Computed values

copper interstitial in amorphous Ti$_{42}$C$_{17}$N$_{41}$ (relaxed from the largest voids, mean over sites) was studied in RPBE on r2SCAN geometries (remark: not checked against measurements; a learned potential made the glass), where its solution energy (against bulk Cu) equals 0.82 eV.

A surface Hf atom (bonded to 5 O, and to O of the adsorbate; 0.9 Å below the adsorbate-free surface's top heavy atom; one of 2 alike) beside reacted EtOH (split into C2H5O (on Hf) and H (on O)) on bare (001) surface of monoclinic HfO$_{2}$ (coverage 0.95 per nm²) was studied in r2SCAN ΔSCF on r2SCAN+rVV10 geometries (remark: its lab check passed, but had no case like this; the surface is metastable, as it has a lower form; its calibration, in a metal, may not carry over; other products may be lower; less sure for a transition metal in a compound), where its core-level Hf 4f7/2 binding energy (from the vacuum level of the adsorbate-free surface, calibrated to one measured line) equals 22.15 eV.

Within RPBE//rev-vdW-DF2, Co(tmeda)Cl2 adsorbed on Co/Si-terminated CoSi(100) precovered with 14.1 Si per nm² (1.56 nm² cell, tmeda: tetramethylethylenediamine) (remark: the same calculation in rev-vdW-DF2 missed its lab check on clean surfaces; the surface itself rearranges; an adsorbed state may be short-lived) is found to have an adsorption energy (negative if bound) of -0.05 eV.

Within r2SCAN, a Ga atom (bonded to 5 O; 1.99 Å from the defect) at an O vacancy holding one H (charge -1; as H on metal; the missing O was bonded to 1 Ga and 3 Zn; nearest metals Ga at 1.6 Å, Zn at 1.6 Å, Ga at 2.0 Å, Ga at 3.2 Å and Ga at 3.3 Å) in amorphous indium gallium zinc oxide with an atomic ratio of In:Ga:Zn = 1:3:2 (remark: not checked against measurements; a learned potential made the glass; it may ionize in a larger cell; metals trap two of the electrons, and in HSE06 such forms are almost never as stable as charge +1; without the cell's charged background, about 0.2 eV higher per unit of positive charge; with the core hole its sign may differ) is found to have an initial-state Ga 1s binding-energy shift (relative to its element's mean in the defect-free film) of -0.22 eV and an initial-state Ga 1s binding-energy shift (relative to the same atom without the defect) of -0.25 eV.

wurtzite ZnO with scandium substituted on 4.17% of cation sites and a compensating cation-vacancy concentration of 2.08% of cation sites (stress-free, one quasi-random Zn45Sc2O48 cell, single domain) was studied in r2SCAN+rVV10 (remark: not checked against measurements; functionals disagree widely), where its piezoelectric constant e33 equals 2.04 C/m².

Within r2SCAN + Boltzmann transport, γ-MoNi$_{3}$ (with the a axis shorter than b) (remark: this method missed its lab check) is found to have a phonon-limited resistivity at 373 K (along a) of 59.7 μΩ cm, a phonon-limited resistivity at 373 K (along b) of 12.7 μΩ cm, a phonon-limited resistivity at 373 K (along c) of 78.2 μΩ cm and a phonon-limited resistivity at 373 K (averaged over directions) of 27.7 μΩ cm.

Within r2SCAN-D4//ωB97X-D3(BJ), gaseous HI (name: hydrogen iodide) (remark: this method's mean absolute error is over its lab check's limit) is found to have a vertical ionization energy of 10.27 eV.

The removal of one surface atom as SiBr(g) on H-terminated Si(110) surface, one H atop each top Si atom, after Br substitution of 9.6 H nm⁻² (1.25 nm² cell) was studied in HSE06//r2SCAN+rVV10 (remark: not checked against measurements; a rebuilt layer, which a real surface needn't reach; an upper bound), where its removal energy (at the easiest site found, with any ligands taken from the surface) equals 4.98 eV.

Within optB88-vdW//rev-vdW-DF2, NH$_{2}$* + O* → NH* + OH* on the N-terminated ε-TaN(10-11) surface (remark: not checked against measurements) is found to have a reaction energy (each species adsorbed separately) of 0.49 eV.

Within r2SCAN, interstitial C paired with Ti substituting for Mo in Mo (Im-3m, no. 229) (108-site supercell, 2.19 Å apart, sharing 4 host neighbours, C beside 5 Mo) is found to have a change in the relaxation volume on pairing of 0.2 Å³, a largest displacement of a host atom of 0.36 Å, a Bader charge of Ti of 1.28 e, a shortest Ti-Mo distance of 2.76 Å, a displacement of Ti off the lattice site of 0.06 Å and a Bader charge of C of -1.54 e.

Within ωB97M-V/SMD//B3LYP-D4 with 12 explicit outer waters plus a DLPNO-CCSD(T) correction found without them, the deprotonation of [MoO$_{2}$(C$_{6}$H$_{5}$O$_{2}$)(OH)(H$_{2}$O)] to [MoO$_{2}$(C$_{6}$H$_{4}$O$_{2}$)(OH)(H$_{2}$O)]⁻ and H⁺ in aqueous solution (ligand, in any protonation state: catecholate) (remark: the same calculation in ωB97M-V/SMD missed its lab check; the method's mean absolute error on like measurements is 1.9 log units) is found to have a pKa at 25 °C of 7.2.

MoCl5 adsorbed on a full inhibitor layer of acetylacetone (enol) (bound by Hacac + OH* → C5H7O2* + H2O; 2.8 per nm²) on native oxide of Co metal (wurtzite CoO(0001) model, 5.7 bridging OH groups per nm²) (1.40 nm² cell, gas at 10 Pa) was studied in transition-state theory on rev-vdW-DF2//r2SCAN+rVV10 (remark: not checked against measurements; a surface atom is drawn up, over an unknown barrier; its electronic state is in doubt; this method nearly closes the oxide's gap; with estimated vibrations), where its log10 of the equilibrium fractional coverage by the intact molecule, ignoring reactions (400 °C) equals 0.0.

One Xe atom in a-SiOCN (11 at.% H, Si$_{40}$O$_{40}$N$_{18}$C$_{10}$H$_{14}$ supercell) was studied in transition-state theory on r2SCAN on r2SCAN+rVV10 geometries (remark: not checked against measurements; the glass is a bond-switching model; may hold only below about 10^4 Pa; uncertain by an order of magnitude or more; a real film may be far more permeable), where its log10 of the permeability in mol/(m s Pa) (dilute gas, 25 °C, median over 5 cells) equals -62.0.

Within r2SCAN+rVV10, a Ge-on-S substitution in wurtzite CdS (P6$_{3}$mc, no. 186) is found to have a distance from the Ge atom to its nearest neighbour, S (charge +4) of 2.47 Å, a displacement of the Ge atom from the lattice site (charge +4) of 2.01 Å, a distance from the Ge atom to its nearest neighbour, S (charge +2) of 2.51 Å and a displacement of the Ge atom from the lattice site (charge +2) of 2.41 Å.

Within DD-r2SCAN, an interstitial Rh atom in alpha-Al$_{2}$O$_{3}$ (R-3c, no. 167) (net spin 0 μB at charge -1 and 1 μB at charge -2) (remark: the same atoms are lower as another defect; such values missed their lab check) is found to have a relaxation energy (charge -1, from the geometry of charge -2) of 1.86 eV, a Huang Rhys factor (charge -1, from the geometry of charge -2) of 50, an effective phonon energy (charge -1, along the -1/-2 configuration coordinate) of 31 meV, an effective phonon energy (charge -2, along the -1/-2 configuration coordinate) of 27 meV and an emission width at 0 K (hole capture at charge -2) of 0.66 eV.

the polar Pca2₁ phase of Hf$_{0.5}$Zr$_{0.5}$O$_{2}$ with 6.25 cat.% Ce ((001) film at 0% biaxial strain, one quasi-random Hf15Zr15Ce2O64 cell) was studied in r2SCAN+rVV10 (remark: not checked against measurements), where its lattice constant a equals 5.270 Å, its lattice constant b equals 5.067 Å and its lattice constant c equals 5.092 Å.

Within r2SCAN, Ta on Ti's site in amorphous Ti47N33O20 (mean over sites) (remark: not checked against measurements; a learned potential made the glass) is found to have a substitution energy (against bulk Ta and bulk Ti) of 1.36 eV.

the gas-phase ion-pair formation e⁻ + Sn(allyl) → Sn⁺ + allyl⁻ + e⁻ was studied in ωB97M-V//ωB97X-D3(BJ) (remark: not checked against measurements), where its thermochemical threshold energy at 0 K equals 8.55 eV.

Within spin-polarized r2SCAN+rVV10 on geometries relaxed without spin, a wurtzite Al$_{0.67}$Sc$_{0.33}$N(0001) capacitor with Ti(0001) electrodes under short-circuit boundary conditions (8 cation planes thick, ordered alloy with zigzag chains of the rarer cation, hcp Ti strained to fit the film, single domain) (remark: the same calculation in HSE06 missed its lab check; an electrode reconstructed; an interface reacted) is found to have an electron barrier (interface that the polarization points away from) of 0.85 eV, an electron barrier (interface that the polarization points toward) of 1.13 eV, a hole barrier (interface that the polarization points away from) of 2.39 eV and a hole barrier (interface that the polarization points toward) of 2.11 eV.

Within HSE06 on r2SCAN geometries, an H atom (of a hydroxyl; nearest O at 0.970 and 2.29 Å; its O has Zn at 2.09 Å (which has 4 O), In at 2.11 Å (5 O), In at 2.27 Å (5 O)) at an O vacancy holding two H (charge +2; as one H on metal and a hydroxyl; the missing O was bonded to 1 In, 1 Ga and 1 Zn; nearest metals Zn at 1.9 Å, In at 2.1 Å, Ga at 2.7 Å, Zn at 3.4 Å and Zn at 3.4 Å) in InGaZnO$_{4}$ (amorphous, low density, 5.53 g/cm³) (remark: such values missed their lab check, which had only other elements; a learned potential made the glass) is found to have a quadrupole coupling C_Q of ²H of 0.288 MHz and a field-gradient asymmetry η of 0.04.

Within ωB97M-V/SMD//B3LYP-D4, the fourth transition state in the aqueous cleavage of the Ti-O bond of Ti(OH)3-OTi(OH)3 (a cluster model of TiO2) by H2PO4⁻ (3 further explicit waters, etchant at 1 mol/L, a path on which the metal first binds the new group; at this point: Ti-O breaks) is found to have a Ti-O Wiberg bond order (bond to the leaving group) of 0.32, an intrinsic atomic orbital charge on the central Ti of 1.50 e and an intrinsic atomic orbital charge on the leaving O of -0.79 e.

the elementary step SiHN(C(CH$_{3}$)(NCH$_{3}$))(CH$_{3}$)* → SiH* + Me-amd* over Si-terminated RhSi(011) (structure type MnP, b < a < c setting) (Me-amd: N,N'-dimethylacetamidinate) was studied in optB88-vdW//rev-vdW-DF2 (remark: not checked against measurements), where its reaction energy (each species adsorbed separately) equals 0.36 eV.

H$_{2}$O on the bare MgO(100) surface (coverage 0.71 per nm², intact) was studied in rev-vdW-DF2//r2SCAN+rVV10, where its adsorption energy (negative if bound) equals -0.53 eV.

Within HISS, molecular O$_{2}$ at an interstitial site in a-In-Zn-O (In:Zn atomic ratio 1:3) (at a site beside a void where it rests at charge 0 as a triplet O2 molecule, with O bonded to Zn at 2.23 Å, and O bonded to In at 2.48 Å) (remark: a learned potential made the glass; not checked against measurements, and a related check on crystals missed; one site in one model) is found to have an effective correlation energy U of 1.11 eV.

Within r2SCAN, an O atom (bonded to 3 In and 1 Zn; 2.84 Å from the defect) at an O vacancy (charge +2; the missing O was bonded to 2 In and 1 Zn; nearest metals Zn at 2.0 Å, In at 2.4 Å, In at 2.6 Å, In at 3.1 Å and Zn at 3.1 Å) in amorphous indium gallium zinc oxide with an atomic ratio of In:Ga:Zn = 4:2:3 (remark: such values missed their lab check; a learned potential made the glass; the sign means little, as η is near 1) is found to have a quadrupole coupling C_Q of ¹⁷O of 1.75 MHz and a field-gradient asymmetry η of 0.98.

Within ωB97M-V//ωB97X-D3(BJ), the gas-phase ligand exchange TiI4 + Zn(C2H5)2 → Ti(C2H5)I3 + Zn(C2H5)I is found to have a Eckart tunneling factor at the highest transition state (100 °C) of 1, a Eckart tunneling factor at the highest transition state (200 °C) of 1, a Eckart tunneling factor at the highest transition state (300 °C) of 1 and a Eckart tunneling factor at the highest transition state (400 °C) of 1.

a coherent rutile TiO$_{2}$/SiO$_{2}$ multilayer with periodic (001) stacking (7 and 1 cation planes in turn, stress-free, space group C2/m) was studied in PBEsol (remark: not checked against measurements), where its lowest zone-center optical phonon (24-atom cell, no LO-TO splitting) equals 76 cm-1 and its highest zone-center optical phonon (24-atom cell, no LO-TO splitting) equals 810 cm-1.

gold at the coincidence-lattice interface of copper (111) with the nitrogen-terminated (111) face of TiN (one solute atom per 0.66 nm², matched at 4:3 surface cells, rotated by 30°, TiN strained by -2.4% and -2.4%) was studied in RPBE (remark: not checked against measurements; an idealized interface, with no sites tried inside the TiN), where its segregation energy from a substitutional site in bulk Cu (negative if bound) (most stable site) equals -0.05 eV.

Within scalar-relativistic PBE0, an isolated pair of neutral B and Ne atoms (lowest electronic state found, relative to the separate atoms) (remark: not checked against measurements) is found to have an interaction energy (2 Å apart) of 0.416 eV, an interaction energy (2.2 Å apart) of 0.211 eV, an interaction energy (2.4 Å apart) of 0.099 eV and an interaction energy (2.6 Å apart) of 0.042 eV.

Within ωB97M-V/C-PCM//B3LYP-D4, the transformation of H$_{2}$O$_{2}$ plus GaCl$_{2}$(SbH$_{2}$)(H$_{2}$O) into H$_{2}$O plus GaCl$_{2}$(OSbH$_{2}$)(H$_{2}$O) under aqueous conditions (undissociated molecules at 1 mol/L in pure water, no explicit solvent) (remark: checked against only a few measurements) is found to have a Gibbs energy of reaction at 25 °C of -326.6 kJ/mol.

Within r2SCAN, B on Ti's site in rutile TiO2 (P42/mnm) is found to have a distance from the B atom to its nearest neighbour, O (charge +3) of 1.41 Å, a displacement of the B atom from the lattice site (charge +3) of 0.93 Å, a distance from the B atom to its nearest neighbour, O (charge -1) of 1.38 Å and a displacement of the B atom from the lattice site (charge -1) of 1.13 Å.

Within ωB97X-D3(BJ), gaseous Ta(CH3CH(CH3)O)F4 is found to have a dipole moment of 4.38 D.